DFT results

Formula, Symmetry, Case, Theory, Remark, Result
trigonal V2N (divanadium nitride), P-31m, "Sn diffusing by the vacancy mechanism, on the V sublattice, in a pair with one V vacancy", optB86b-vdW on r²SCAN geometries, not checked against measurements; activation energies built on it missed their lab check, "Em along [001] 3.65 eV; upper limit on the migration energy for diffusion in all three dimensions 3.65 eV; E_saddle,max (solute hops) − E_min (solute–vacancy pair) 3.59 eV"
Ga2O3 with an amorphous structure, -, "Ga atom (bonded to 5 O; 3.72 Å from the defect) at an O vacancy (charge +2; the missing O was bonded to 2 Ga; nearest metals Ga at 2.5 Å, Ga at 2.9 Å, Ga at 3.2 Å, Ga at 3.4 Å and Ga at 3.6 Å)", r²SCAN, "not checked against measurements; a learned potential made the glass; includes a lasting rearrangement of the glass; without the cell's charged background, about 0.2 eV higher per unit of positive charge; with the core hole its sign may differ", initial-state contribution to the Ga 1s binding energy shift from the average over Ga atoms in the defect-free film 0.70 eV; initial-state chemical shift of the Ga 1s XPS binding energy from the same atom's defect-free value 0.70 eV
a-InGaZnO (In:Ga:Zn = 2:1:1), -, "In atom (with a share of the trapped electrons; neighbours O at 2.08, 2.15 and 2.18 Å; nearest metal In at 2.85 Å; 2.3 Å from the defect) at an O vacancy holding one H (charge -1; as H on metal; the missing O was bonded to 1 In and 2 Ga; nearest metals Ga at 1.9 Å, Ga at 2.0 Å, In at 2.3 Å, In at 3.0 Å and Zn at 3.5 Å)", LAK on r²SCAN geometries, "such values missed their lab check, which had only other elements; a learned potential made the glass; it may ionize in a larger cell; metals trap two of the electrons, and in HSE06 such forms are almost never as stable as charge +1; the sign means little, as η is near 1", ¹¹⁵In NMR quadrupolar coupling parameter C_Q -169 MHz; asymmetry parameter η of the electric field gradient tensor 0.84
monoclinic hafnium dioxide, P21/c, "(Nb_{Hf} + V_{O}) complex, charge -2, spin 1/2, on the O site with 4 Hf at a mean 2.20 Å, about C1 symmetry, nucleus: Hf with 6 O at 2.01 to 2.31 Å, 3.1 Å from the atom with the most spin", HSE06, -, ∫(ρ↑ − ρ↓) dV over the atom's Voronoi cell -0.027 electrons; s-orbital spin population in the atom's PAW sphere -0.001 electrons; p-projected spin magnetization within the atom's PAW sphere -0.001 electrons; d contribution to the site's PAW-sphere spin magnetisation -0.017 electrons
bare cubic zinc-blende ZnS(110), -, "etch step CH3Cl(g) → CH3 (on 1 S) + Cl (on 1 Zn) (CH3Cl breaking its C-Cl bond), simulation cell with a 1.22 nm² cross-section parallel to the surface", transition-state theory on RPBE//r²SCAN+rVV10, not checked against measurements, "lg(r/s⁻¹) per free surface site at 25 °C, starting from the gas at a pressure of 1 Torr -18.8; lg(r/s⁻¹) per free surface site at 250 °C, starting from the gas at a pressure of 1 Torr -9.9; lg(r/s⁻¹) per free surface site at 600 °C, starting from the gas at a pressure of 1 Torr -5.0"
Si28B6P4O75 model of BPSG with three B and two P for every 14 Si, -, "reaction B-O + HBr → B-Br + H-O of one molecule with one B-O bond, product structure for a typical bond of length 1.36 Å, where the B under attack has 3 O neighbors and the departing O has 1 B and 1 Si, at 137° to the bond", r²SCAN+rVV10, the glass is a bond-switching model; the attacked bond doesn't fully break, net atomic charge on the attacked B (Bader) 2.28 e; net Bader charge on the departing O -1.54 e; Bader effective charge of the Br atom originating from the molecule -0.62 e; Bader charge q(H) of the transferred atom 0.68 e
wurtzite gallium mononitride, P63mc, "(Fe_{Ga} + S_{N}) complex, charge +1, spin 5/2, about C3v symmetry, nucleus: Ga with 4 N at 1.94 to 1.98 Å, 4.77 Å from the atom with the most spin", PBEsol on HSE06 geometries, the isotropic part lacks core polarization, "A_iso(⁶⁹Ga) 5.95 MHz; b(⁶⁹Ga) (axial hf term, A∥ = a + 2b) 0.76 MHz"
"Au(100) slab, initially bare, with S surface coverage of 8.9 atoms per square nanometre", -, "removal of one surface atom as Au(g), simulation cell with a 1.34 nm² cross-section parallel to the surface", rev-vdW-DF2//r²SCAN+rVV10, "not checked against measurements; a rebuilt layer, which a real surface needn't reach; an upper bound", "removal energy at the easiest site found, with any ligands taken from the surface 3.10 eV"
α-aluminium oxide, R-3c, "(Cl_{O} + Y_{Al}) complex, charge 0, spin 1/2, about C1 symmetry, nucleus: Al with 5 O at 1.78 to 2.03 Å and 1 Cl at 2.12 Å, 4.15 Å from the atom with the most spin", DD-PBE0 on HSE06 geometries, this charge is never the stable one; the isotropic part lacks core polarization, ²⁷Al Fermi contact coupling A_iso 143 MHz; axial part b of the aluminum-27 hyperfine interaction (A∥ = A_iso + 2b) 4.87 MHz
zinc-blende gallium monophosphide, F-43m, "(O_{P} + O_{P}) complex, q = +2, C2v", PBEsol at r²SCAN's lattice, -, "average distance between the other of the two defect O atoms and its 3 neighbouring Ga atoms in a supercell of 64 lattice sites sampled at a single k-point 2.015 Å; average distance between one of the two defect O atoms and 3 neighboring Ga atoms (64-site supercell, single k-point) 2.010 Å"
clean TiN(100) surface, -, "surface Ti atom (bonded to 5 N, and to O and Al of the adsorbate; 0.1 Å below the adsorbate-free surface's top heavy atom) beside the adsorbed product of the step AlMe2(OiPr) → AlMe(OiPr)* + Me*, surface coverage 0.86 nm⁻²", r²SCAN on r²SCAN+rVV10 geometries, the program warned about the relaxation's electronic state; the product may have lower forms, "atoms-in-molecules (AIM) charge on Ti in the ground state 1.77 e; Bader atomic charge q(Ti) in the core-hole final state, hole charge counted 1.40 e"
polar Pca2_1 Hf0.5Zr0.5O2(111) slab between the (0001) faces of two ruthenium electrodes shorted together, -, "6-cation-layer film, cation-ordered, strained hcp Ru electrodes matching the film, abrupt single domain, cubic fluorite taken as zero polarization, Ta in place of Ru in the top electrode's first plane, the top interface at the head of P", r²SCAN+rVV10, not checked against measurements; the film became distorted at an interface, shift of the top interface's electron barrier from the unmodified interface's -0.82 eV
interstitial H in amorphous Ga-Zn oxide (Ga:Zn = 1:5), -, "mean over samples, Fermi level at the conduction band minimum, against ½H2", DD-PBE0, a learned potential made the glass; not checked against measurements, "lowest defect formation energy over all sites, charge state +1 -0.47 eV"
AlBrI* → AlI* + Br* over the clean Al-terminated D023-ZrAl3(110) surface, -, -, RPBE//rev-vdW-DF2, this method puts whole depositions too far uphill, "surface reaction energy ΔE, each adsorbate in its own cell 0.02 eV"
cleavage of the Si–N bond of the silicon nitride cluster model Si(NHSiH3)2(OH)-NHSiH3 by H3PO4 in aqueous solution, -, "3 additional explicit water molecules, 1 M etchant, associative mechanism", ωB97M-V/SMD//B3LYP-D4, this method missed its lab check, "free energy of intermediate 1 (adduct) at 25 °C with respect to the separated reactants 6.8 kJ mol⁻¹; G(INT2, adduct) − G(separated reactants) at 25 °C 3.6 kJ mol⁻¹; free energy of the second transition state (Si–N bond breaking) relative to the isolated reactants at 25 °C 9.9 kJ mol⁻¹"
single Au adatom at a square-microfacet (A-type) step on the Os(0001) surface, -, -, transition-state theory on RPBE with r²SCAN+rVV10's prefactor, the same calculation in r2SCAN+rVV10 missed its lab check on barriers, single-path hop rate of a step-attached adatom along the step foot at 25 °C 250000 s⁻¹; single-path hop rate of a step-attached adatom along the step foot at 100 °C 6.6e+06 s⁻¹; single-path hop rate of a step-attached adatom along the step foot at 250 °C 2.8e+08 s⁻¹; single-path hop rate of a step-attached adatom along the step foot at 400 °C 2.2e+09 s⁻¹
an extra C atom in amorphous Ru37Ta37N26, -, "in one cell, at the most stable site, with nearby atoms Ru 2.04, Ta 2.15, Ru 2.17, Ta 2.18, Ta 2.20, Ta 2.29 Å away, without zero-point energy", RPBE on rescaled r²SCAN geometries, not checked against measurements; a learned potential made the glass, "E_sol per atom at the most stable site, diamond reference -0.28 eV"
amorphous Ga-Zn oxide (Ga:Zn = 5:1), -, "Ga atom (bonded to 4 O; 2.88 Å from the defect) at an O vacancy holding one H (charge +1; as H on metal; the missing O was bonded to 2 Ga and 1 Zn; nearest metals Ga at 2.0 Å, Ga at 2.0 Å, Zn at 2.6 Å, Ga at 3.1 Å and Ga at 3.3 Å)", r²SCAN, "not checked against measurements; a learned potential made the glass; without the cell's charged background, about 0.2 eV higher per unit of positive charge; with the core hole its sign may differ", initial-state contribution to the Ga 1s binding energy shift from the average over Ga atoms in the defect-free film 0.17 eV; initial-state chemical shift of the Ga 1s XPS binding energy from the same atom's defect-free value 0.10 eV
gaseous SeMe(NHtBu), -, name: (tert-butylamido)(methyl)selenium, ωB97M-V//ωB97X-D3(BJ), not checked against measurements; the ion is at best metastable, adiabatic IE 7.31 eV; adiabatic EA with the anion optimized to a complex of weakly interacting fragments -0.05 eV; vertical photodetachment energy of the anion (loosely associated fragments) 2.21 eV
cubic Y2O3, Ia-3, "interstitial H next to interstitial H, charge -1, spin 1/2, about C3 symmetry, nucleus: Y with 6 O at 2.27 to 2.31 Å, 4.36 Å from the atom with the most spin, mean of 3 alike", HSE06, this charge is never the stable one, ∫(ρ↑ − ρ↓) dV over the atom's Voronoi cell 0.002 electrons; p-projected spin magnetization within the atom's PAW sphere 0.002 electrons; d contribution to the site's PAW-sphere spin magnetisation 0.001 electrons; f component of the site's PAW-sphere spin magnetisation 0.001 electrons
Q³ α-cristobalite SiO2(101) surface (4.9 SiOH nm⁻²), -, "loss peak (mostly the O-H stretch of OH bonded to Si) in the infrared difference spectrum (after less before, reacting groups only, field normal to the surface, 20 cm-1 line width) of the step O-SiMe3* + AlCl3 → O-AlCl2* + SiMe3Cl (earlier: SiMe3(NMe2) binds at O-H and loses NMe2 as HNMe2), cell covering 1.6 square nanometres", r²SCAN+rVV10, not checked against measurements; the product may have lower forms, "equivalent single-line IR intensity of the bleach (peak-height basis, per cell) 31 km/mol"
"H2* dissociation to 2 H* on IrAl(110) (Al/Ir termination, 8.8 CH3/nm² precoverage)", -, 1.02 nm² of surface per periodic cell, rev-vdW-DF2, not checked against measurements, "surface reaction energy ΔE, each adsorbate in its own cell -0.66 eV"
H_i near the a-Al2O3/a-Si3N4 interface, -, "depth of 4.6 Å in amorphous Al2O3 from interface 1, 1 O neighbor(s) in charge state +1, 1 Al neighbor(s) in charge state -1", r²SCAN, one site in one model; shallow levels aren't counted; its depth differs with its charge, thermodynamically stable charge state with EF at the valence band maximum of amorphous Si3N4 1 e; defect charge state with the Fermi level at the conduction band edge of amorphous Si3N4 -1 e
OH-functionalized amorphous InGaZnO4 (6.9 groups/nm²), -, "reaction O-H* + InEt3 → O-InEt2* + C2H6 (first ligand exchange), calculated in a cell of 1.16 square nanometers", transition-state theory on HSE06-D3(BJ)//r²SCAN+rVV10, r2SCAN+rVV10 missed its lab check on barriers; one patch of a glass that a learned potential made, log10 of the rate constant (s⁻¹) for reaction from the adsorbed state at 100 °C 7.5; log10 of the rate constant (s⁻¹) for reaction from the adsorbed state at 200 °C 8.6; log10 of the rate constant (s⁻¹) for reaction from the adsorbed state at 300 °C 9.3; log10 of the rate constant (s⁻¹) for reaction from the adsorbed state at 400 °C 9.7